According to MS2, ZrPtIn (#216) has a volume of 21.6 A^3/atom.
At the SCAN level, Hf2ZnCd (#123) (remark: doubtful: it includes the strain energy of another functional's geometry) shows an E_form of -0.14 eV atom⁻¹.